First-principles data

| compound | functional | remark | energy change on adsorbing an isolated atom on the surface (negative if bound) [eV] |
|---|---|---|---|
| W_1 on Zr(0001) | DFT-PBEsol | the same calculation in r2SCAN+rVV10 missed its lab check on metal adatoms; functionals disagree on its spin | -6.413 |
| a single W adatom on two layers of pseudomorphic Ru on Ir(111) | r²SCAN+rVV10 | this method missed its lab check on metal adatoms; the program warned about an electronic state; the added element's arrangement is assumed | -6.830 |
| Cl_1 on Ru(10-10) | RPBE | not checked against measurements; the program warned about an electronic state; the slab's magnetism may be an artefact | -3.511 |
| Pd_1 on Ta(100) | DFT-PBEsol | the same calculation in r2SCAN+rVV10 missed its lab check on metal adatoms | -5.695 |
| single Ga adatom on monolayer MoSe2 | DFT-PBEsol | the same calculation in r2SCAN+rVV10 missed its lab check on metal adatoms | -1.370 |
| isolated W adatom on Cu(100) whose top layer contains Zn at a fraction of 1/4 | r²SCAN+rVV10 | this method missed its lab check on metal adatoms; the adatom is metastable, as it's lower once it enters or rearranges the surface; functionals disagree on its spin; the added element's arrangement is assumed | -3.390 |
| single Cu adatom on a pseudomorphic Cu bilayer on the Pt(111) surface | r²SCAN+rVV10 | this method missed its lab check on metal adatoms; it's partly embedded in the top layer; the slab's magnetism may be an artefact; the added element's arrangement is assumed | -3.366 |
| a single In adatom on bare NiSi(010), in the setting Pnma, whose b is the shortest axis | r²SCAN+rVV10 | this method missed its lab check on metal adatoms; probably depends on the cell's size; the thin slab distorts; the surface is metastable, as it has a lower form | -3.461 |
| single Bi adatom on monolayer MoTe2 | DFT-PBEsol | the same calculation in r2SCAN+rVV10 missed its lab check on metal adatoms; a closer site of lower spin may have been missed | -0.460 |
| isolated W adatom on Al(111) whose top layer contains Mn at a fraction of 1/4 | RPBE | the same calculation in r2SCAN+rVV10 missed its lab check on metal adatoms; a lower site may have been missed; the adatom is metastable, as it's lower once it enters or rearranges the surface; the adatom is partly embedded, or the surface buckles under it; the added element's arrangement is assumed | -5.493 |
| single Au adatom on monolayer h-BN under 3% of biaxial tension | r²SCAN+rVV10 | this method missed its lab check on metal adatoms | -0.598 |
| lone Ru adatom on biaxially stretched single-layer WSe2 (1.5% tensile strain) | r²SCAN+rVV10 | this method missed its lab check on metal adatoms | -2.269 |
| a single C adatom on monolayer 1T-SnS2 | rev-vdW-DF2 | not checked against measurements; the adatom is metastable, as it's lower once it enters or rearranges the surface | -4.694 |
| a single Pt adatom on Au(111) under 3% of biaxial compression | RPBE | the same calculation in r2SCAN+rVV10 missed its lab check on metal adatoms | -3.188 |
| F_1 on Zn(0001) | DFT-PBEsol | not checked against measurements | -4.366 |
| individual In adatom on a bare (100)-oriented cubic TaN substrate with structural distortion | RPBE | the same calculation in r2SCAN+rVV10 missed its lab check on metal adatoms; a soft, vacancy-free slab, unlike the real crystal | -1.633 |
| a single Ga adatom on Mo(110) | RPBE | the same calculation in r2SCAN+rVV10 missed its lab check on metal adatoms | -3.019 |
| single Zn adatom on α-quartz SiO2(0001) with 9.7 geminal silanols per nm² | DFT-PBEsol | the same calculation in r2SCAN+rVV10 missed its lab check on metal adatoms; the adatom is only metastable, as it can react with the surface | -0.042 |
| Sb_1 on Rh(111) | r²SCAN+rVV10 | not checked against measurements; the slab's magnetism may be an artefact | -4.771 |
| Cl_1 on Ag(110) | DFT-PBEsol | not checked against measurements | -3.365 |
| single Ag atom adsorbed on the H-passivated Ge(100)-2×1 surface with one H per dimer atom | DFT-PBEsol | the same calculation in r2SCAN+rVV10 missed its lab check on metal adatoms; it lies within the top layers, so is no ordinary adatom | -1.450 |